C14H15NO5 (space group P1) by r2SCAN+rVV10 => per-atom electron population of the occupied C(2p) states 2.7, occupied C 2p band centre relative to the VBM -5.29 eV, per-atom electron population of the occupied H(1s) states 0.6, occupied H 1s band centre relative to the VBM -5.82 eV, per-atom electron population of the occupied O(2p) states 4.6, occupied O 2p band centre relative to the VBM -4.01 eV
Ba3Mg2Zn3 (space group Cmcm) by r²SCAN => per-atom electron population of the occupied Ba(5p) states 6.0, occupied Ba 5p band centre relative to EF -14.22 eV, per-atom electron population of the occupied Zn(3d) states 10, occupied Zn 3d band centre relative to EF -7.35 eV
C12H2AgBr2N4 (space group P-1) by r2SCAN+rVV10 => per-atom electron population of the occupied Ag(4d) states 9.8, occupied Ag 4d band centre relative to the VBM -2.23 eV, per-atom electron population of the occupied C(2p) states 2.5, occupied C 2p band centre relative to the VBM -5.88 eV, per-atom electron population of the occupied N(2p) states 3.6, occupied N 2p band centre relative to the VBM -4.70 eV
InAlTe2 (space group I4/mcm) by r2SCAN+rVV10 => per-atom electron population of the occupied In(5s) states 1.8, occupied In 5s band centre relative to the VBM -3.80 eV, per-atom electron population of the occupied In(5p) states 1.2, per-atom electron population of the occupied Al(3p) states 1.8, per-atom electron population of the occupied Te(5s) states 1.7, occupied Te 5s band centre relative to the VBM -11.23 eV
HgZn3S4 (space group Pmn2_1) by r²SCAN => per-atom electron population of the occupied Hg(5d) states 10, occupied Hg 5d band centre relative to the VBM -6.30 eV, per-atom electron population of the occupied Zn(3d) states 10, occupied Zn 3d band centre relative to the VBM -6.22 eV, per-atom electron population of the occupied S(3p) states 5.2, occupied S 3p band centre relative to the VBM -2.65 eV
Am3CmZr4O14 (space group R-3m) by r²SCAN => Cm 5f orbital occupancy per atom 7.1, centre of the filled Cm 5f band with respect to the valence band maximum -2.36 eV, per-atom electron population of the occupied Zr(4d) states 1.7, occupied Zr 4d band centre relative to the VBM -5.04 eV, per-atom electron population of the occupied O(2p) states 4.9, occupied O 2p band centre relative to the VBM -4.04 eV
BaPdCuIn (space group R3m) by r²SCAN => per-atom electron population of the occupied Ba(5p) states 6.0, occupied Ba 5p band centre relative to EF -14.09 eV, per-atom electron population of the occupied Pd(4d) states 9.5, occupied Pd 4d band centre relative to EF -3.01 eV, per-atom electron population of the occupied Cu(3d) states 9.8, occupied Cu 3d band centre relative to EF -2.93 eV
CsCN7 (space group P2_12_12_1) by r²SCAN => per-atom electron population of the occupied Cs(5p) states 6.0, occupied Cs 5p band centre relative to the VBM -6.48 eV, per-atom electron population of the occupied C(2p) states 2.0, occupied C 2p band centre relative to the VBM -5.66 eV, per-atom electron population of the occupied N(2p) states 3.1, occupied N 2p band centre relative to the VBM -4.02 eV
Ba3YRu2O9 (space group P-3m1) by r²SCAN => per-atom electron population of the occupied O(2p) states 5.0, occupied O 2p band centre relative to EF -3.60 eV
Rb2LiInBr6 (space group Fm-3m) by r2SCAN+rVV10 => per-atom electron population of the occupied Rb(4p) states 6.0, occupied Rb 4p band centre relative to the VBM -9.35 eV, per-atom electron population of the occupied In(5s) states 0.9, occupied In 5s band centre relative to the VBM -6.02 eV, per-atom electron population of the occupied In(5p) states 1.5, per-atom electron population of the occupied Br(4p) states 5.6
K3AgAu2Cl9 (space group P-3m1) by r2SCAN+rVV10 => per-atom electron population of the occupied Cl(3p) states 5.5, occupied Cl 3p band centre relative to EF -3.07 eV
Sr3Pt4Ge4 (space group Immm) by r²SCAN => per-atom electron population of the occupied Pt(5d) states 9.2, occupied Pt 5d band centre relative to EF -3.49 eV, per-atom electron population of the occupied Ge(4s) states 1.5, occupied Ge 4s band centre relative to EF -8.94 eV, per-atom electron population of the occupied Ge(4p) states 3.1, occupied Ge 4p band centre relative to EF -3.27 eV